DFT results

Q: What does r2SCAN give for orthorhombic BiPbAu2 (space group Amm2)?
A: The spectral reflectance R(λ) at 450 nm is 64 %, the spectral reflectance R(λ) at 550 nm is 67 %, the spectral reflectance R(λ) at 633 nm is 72 % and the spectral reflectance R(λ) at 650 nm is 73 %.

Q: What does r2SCAN give for tetragonal AlNbMn2 (space group P4/mmm)?
A: The spectral reflectance R(λ) at 450 nm is 51 %, the spectral reflectance R(λ) at 550 nm is 48 %, the spectral reflectance R(λ) at 633 nm is 49 % and the spectral reflectance R(λ) at 650 nm is 50 %.

Task: estimate the r2SCAN result for orthorhombic AlZnAg2Sr (space group Imm2).
Answer: spectral reflectance R(λ) at 450 nm 70 %, spectral reflectance R(λ) at 550 nm 77 %, spectral reflectance R(λ) at 633 nm 74 % and spectral reflectance R(λ) at 650 nm 74 %

Task: estimate the r2SCAN result for La3Mg2Al (space group P-3m1).
Answer: spectral reflectance R(λ) at 450 nm 59 %, spectral reflectance R(λ) at 550 nm 59 %, spectral reflectance R(λ) at 633 nm 58 % and spectral reflectance R(λ) at 650 nm 58 %

Task: estimate the r²SCAN+rVV10 result for monoclinic Sn3Te2S (space group C2/c).
Answer: spectral reflectance R(λ) at 450 nm 67 %, spectral reflectance R(λ) at 550 nm 67 %, spectral reflectance R(λ) at 633 nm 64 % and spectral reflectance R(λ) at 650 nm 64 %

Task: estimate the r2SCAN result for tetragonal AlRu5Mo2B2 (space group P4/mbm).
Answer: spectral reflectance R(λ) at 450 nm 55 %, spectral reflectance R(λ) at 550 nm 57 %, spectral reflectance R(λ) at 633 nm 60 % and spectral reflectance R(λ) at 650 nm 60 %

Q: What does r2SCAN give for rhombohedral Rh7Ca3B2 (space group R-3m)?
A: The spectral reflectance R(λ) at 450 nm is 51 %, the spectral reflectance R(λ) at 550 nm is 64 %, the spectral reflectance R(λ) at 633 nm is 69 % and the spectral reflectance R(λ) at 650 nm is 70 %.

Task: estimate the r2SCAN result for La3Sn (space group Pm-3m).
Answer: spectral reflectance R(λ) at 450 nm 52 %, spectral reflectance R(λ) at 550 nm 59 %, spectral reflectance R(λ) at 633 nm 62 % and spectral reflectance R(λ) at 650 nm 62 %

Q: What does r2SCAN give for orthorhombic InAu4Ca (space group Cmcm)?
A: The spectral reflectance R(λ) at 450 nm is 61 %, the spectral reflectance R(λ) at 550 nm is 72 %, the spectral reflectance R(λ) at 633 nm is 75 % and the spectral reflectance R(λ) at 650 nm is 75 %.

Task: estimate the r2SCAN result for tetragonal AgCuScY (space group P4mm).
Answer: spectral reflectance R(λ) at 450 nm 33 %, spectral reflectance R(λ) at 550 nm 46 %, spectral reflectance R(λ) at 633 nm 49 % and spectral reflectance R(λ) at 650 nm 51 %

Q: What does r2SCAN give for monoclinic Ga2Zn7Ag2 (space group C2/m)?
A: The spectral reflectance R(λ) at 450 nm is 75 %, the spectral reflectance R(λ) at 550 nm is 75 %, the spectral reflectance R(λ) at 633 nm is 75 % and the spectral reflectance R(λ) at 650 nm is 75 %.

Q: What does r2SCAN give for monoclinic CoCuS4 (space group P2/m)?
A: The spectral reflectance R(λ) at 450 nm is 31 %, the spectral reflectance R(λ) at 550 nm is 26 %, the spectral reflectance R(λ) at 633 nm is 22 % and the spectral reflectance R(λ) at 650 nm is 21 %.

Q: What does r2SCAN give for tetragonal Pt5Mg4Sc (space group P4/mmm)?
A: The spectral reflectance R(λ) at 450 nm is 58 %, the spectral reflectance R(λ) at 550 nm is 66 %, the spectral reflectance R(λ) at 633 nm is 69 % and the spectral reflectance R(λ) at 650 nm is 69 %.

Task: estimate the r2SCAN result for orthorhombic Al5GaY6 (space group Cmmm).
Answer: spectral reflectance R(λ) at 450 nm 60 %, spectral reflectance R(λ) at 550 nm 62 %, spectral reflectance R(λ) at 633 nm 62 % and spectral reflectance R(λ) at 650 nm 62 %

Q: What does r2SCAN give for SrYIn2 (space group P4/mmm)?
A: The spectral reflectance R(λ) at 450 nm is 59 %, the spectral reflectance R(λ) at 550 nm is 63 %, the spectral reflectance R(λ) at 633 nm is 60 % and the spectral reflectance R(λ) at 650 nm is 60 %.

Q: What does r2SCAN give for rhombohedral Zn2Pd7Ca3 (space group R-3m)?
A: The spectral reflectance R(λ) at 450 nm is 54 %, the spectral reflectance R(λ) at 550 nm is 57 %, the spectral reflectance R(λ) at 633 nm is 62 % and the spectral reflectance R(λ) at 650 nm is 63 %.

Task: estimate the r2SCAN result for orthorhombic Ga4Pd5Ba2 (space group Fmmm).
Answer: spectral reflectance R(λ) at 450 nm 40 %, spectral reflectance R(λ) at 550 nm 58 %, spectral reflectance R(λ) at 633 nm 63 % and spectral reflectance R(λ) at 650 nm 63 %

Task: estimate the r²SCAN+rVV10 result for monoclinic Y6Sb3AsSe2 (space group C2/m).
Answer: spectral reflectance R(λ) at 450 nm 34 %, spectral reflectance R(λ) at 550 nm 33 %, spectral reflectance R(λ) at 633 nm 31 % and spectral reflectance R(λ) at 650 nm 30 %

Task: estimate the r2SCAN result for tetragonal Sn3AuPd12 (space group P4/mmm).
Answer: spectral reflectance R(λ) at 450 nm 60 %, spectral reflectance R(λ) at 550 nm 61 %, spectral reflectance R(λ) at 633 nm 63 % and spectral reflectance R(λ) at 650 nm 64 %

Q: What does r2SCAN give for rhombohedral TaScN2 (space group R3m)?
A: The spectral reflectance R(λ) at 450 nm is 46 %, the spectral reflectance R(λ) at 550 nm is 58 %, the spectral reflectance R(λ) at 633 nm is 54 % and the spectral reflectance R(λ) at 650 nm is 53 %.

Task: estimate the r2SCAN result for CaLaNi2Al4 (space group Amm2).
Answer: spectral reflectance R(λ) at 450 nm 52 %, spectral reflectance R(λ) at 550 nm 51 %, spectral reflectance R(λ) at 633 nm 49 % and spectral reflectance R(λ) at 650 nm 50 %

Q: What does r2SCAN give for tetragonal GaMoCo2 (space group P4/mmm)?
A: The spectral reflectance R(λ) at 450 nm is 57 %, the spectral reflectance R(λ) at 550 nm is 51 %, the spectral reflectance R(λ) at 633 nm is 51 % and the spectral reflectance R(λ) at 650 nm is 52 %.

Task: estimate the r2SCAN result for orthorhombic CuPd4W (space group Pmmm).
Answer: spectral reflectance R(λ) at 450 nm 63 %, spectral reflectance R(λ) at 550 nm 63 %, spectral reflectance R(λ) at 633 nm 63 % and spectral reflectance R(λ) at 650 nm 64 %

Q: What does r2SCAN give for Chevrel Mo6LiSe8?
A: The spectral reflectance R(λ) at 450 nm is 38 %, the spectral reflectance R(λ) at 550 nm is 41 %, the spectral reflectance R(λ) at 633 nm is 40 % and the spectral reflectance R(λ) at 650 nm is 39 %.